DFT results

With DFT (r2SCAN), we obtain for RbY(SO$_{4}$)$_{2}$ [P2/c, monoclinic] a c-axis hole effective mass of 7.0 mₑ and an effective mass of holes in the b direction of 28 mₑ. Calculations on K$_{4}$ZrTe$_{4}$ [P4$_{2}$/nmc, tetragonal] with r2SCAN+rVV10 yield a m* of holes parallel to the (001) plane of 2.1 mₑ and a c-axis hole effective mass of 3.6 mₑ. Calculations on BaLaGaSe4 [P21/m] with r2SCAN+rVV10 yield an effective mass of holes in the b direction of 0.21 mₑ, a m$_{h}$* (9° from a) of 2.3 mₑ and a valence-band hole effective mass at an angle of 9° to the reciprocal axis c* of 3.5 mₑ. With r2SCAN+rVV10, we obtain for C$_{6}$H$_{3}$N$_{3}$O$_{9}$ [P2$_{1}$, monoclinic] an effective mass of holes in the b direction of 1.4 mₑ and a c-axis hole effective mass of 3.3 mₑ. With r2SCAN+rVV10, we obtain for CsBi [P21/c] an effective mass of holes in the b direction of 0.33 mₑ, a m$_{h}$* along [101] of 1.8 mₑ and a hole mass 5° off [10$\bar{1}$] of 3.4 mₑ. Calculations on Ba2MgSi2O7 [P-421m] with DFT (r2SCAN) yield a m* of holes parallel to the (001) plane of 17 mₑ and a c-axis hole effective mass of 4.4 mₑ. With DFT (r2SCAN), we obtain for NaPuMoO$_{4}$(SeO$_{4}$) [I$\bar{4}$, tetragonal] a m* of holes parallel to the (001) plane of 15 mₑ. With r2SCAN+rVV10, we obtain for K$_{2}$SeCl$_{8}$ [C2/m, monoclinic] a hole effective mass at 19° from the normal to the bc plane of 2.2 mₑ, an effective mass of holes in the b direction of 2.4 mₑ and an effective hole mass along a direction tilted 19° from the c axis of 10 mₑ. Calculations on La$_{3}$TcO$_{6}$(BO$_{3}$) [P6$_{3}$, hexagonal] with DFT (r2SCAN) yield a m* of holes parallel to the (001) plane of 35 mₑ and a c-axis hole effective mass of 34 mₑ. With DFT (r2SCAN), we obtain for BaMgTaN3 [Cmcm] a c-axis hole effective mass of 0.55 mₑ, a hole effective mass along a of 0.56 mₑ and an effective mass of holes in the b direction of 2.9 mₑ. With r2SCAN+rVV10, we obtain for AgBrCl$_{6}$ [P$\bar{1}$, triclinic] a hole effective mass at 6° from the normal to the bc plane of 1.1 mₑ, a valence-band hole effective mass at an angle of 9° to the reciprocal axis c* of 4.9 mₑ and a hole effective mass at 6° from the b axis of 8.9 mₑ. With DFT (r2SCAN), we obtain for RhPTe [Pca2$_{1}$, orthorhombic] an effective mass of holes in the b direction of 0.29 mₑ, a hole effective mass along a of 0.29 mₑ and a c-axis hole effective mass of 0.68 mₑ. With DFT (r2SCAN), we obtain for CsVP$_{2}$S$_{7}$ [C2, monoclinic] a hole effective mass at 26° from the normal to the bc plane of 6.2 mₑ, an effective mass of holes in the b direction of 7.9 mₑ and an effective hole mass along a direction tilted 26° from the c axis of 10 mₑ. Calculations on Na2MgMoO4 [P2/m] with r2SCAN+U yield an effective mass of holes in the b direction of 2.1 mₑ, a m$_{h}$* (7° from a) of 2.3 mₑ and a valence-band hole effective mass at an angle of 7° to the reciprocal axis c* of 8.6 mₑ. Calculations on Cs$_{6}$H$_{2}$ClF$_{3}$ [C2/m, monoclinic] with r2SCAN+rVV10 yield an effective mass of holes in the b direction of 9.0 mₑ and an effective hole mass along a direction tilted 5° from the c axis of 28 mₑ. Calculations on Rb2Ti3O7 [P21/m] with DFT (r2SCAN) yield an effective mass of holes in the b direction of 4.3 mₑ and a hole effective mass at 5° from the normal to the bc plane of 16 mₑ.